Computed values

| crystal | case | functional | remark | result |
|---|---|---|---|---|
| α-cristobalite SiO2(101) slab with 4.9 single Si–OH groups per square nanometer of surface | reaction O-SiH2(NHtBu)* + NH3 → O-SiH(NH2)(NHtBu)* + H2 (co-reactant's ligand exchange; following O-H* + SiH2(NHtBu)2 → O-SiH2(NHtBu)* + tBuNH2; the grafted Si is bonded to one O of the surface), slab area 1.63 nm² per cell | HSE06-D3(BJ)//r2SCAN+rVV10 with a CCSD(T) cluster correction | not checked against measurements | E(pre-reaction complex) − E(surface) − E(gas-phase reactant) -0.69 eV; E(separated products) − E(separated reactants) -0.69 eV |
| H-covered Ge(110) surface, apart from the reacting sites | reaction BCl3(g) → BCl2* + Cl* (dissociative adsorption) at two bonded surface atoms (bare Ge and bare Ge), periodic surface cell, 1.36 nm² | HSE06-D3(BJ)//r2SCAN+rVV10 | not checked against measurements | adsorption energy before reaction, E(adsorbed) − E(separated) -0.47 eV; reaction energy from separated reactants to product -1.62 eV |